When SnGe2N4 in P21/m is calculated with DFT (PBEsol), the electron effective mass is 0.19 m_e.
When InAlK2Te4 in I-42m, #121 is calculated with HSE03 (remark: doubtful: it includes the strain energy of another functional's geometry), the formation energy referenced to the I4/mcm phases of KInTe2 and KAlTe2 is 2.191 meV/atom.
When KNaSb2O6 in R3 is calculated with DFT (PBE), the B_0 is 43 GPa.
When a neutral O interstitial in SrGa2 (strontium digallide) in P6/mmm, #191 (24-atom simulation cell, Sr-rich chemical potentials) is calculated with DFT (PBE) (remark: doubtful: it includes the strain energy of another functional's geometry), the formation enthalpy is -3.18 eV.
When B3 magnesium selenide is calculated with DFT (PBEsol), the ε_s is 7.2.
We ran r²SCAN+D3(BJ) on a nanosheet of PtHfS2Se2 in Pm, #6 (2-layer) and found that its cleavage energy is 0.40 J m⁻².
When a (10-11)-oriented surface of Ni2Fe3 in R-3m, #166 (thickness t = 9.9 Å) is calculated with DFT (r2SCAN), the electron work function is 4.41 eV.
When Ga substituting for Si in CdSiH6 in R-3 (1 in 4) is calculated with DFT (PBE), the density of electronic states g(E) within roughly 0.4 eV on either side of the Fermi level is 0.106 states/eV per atom.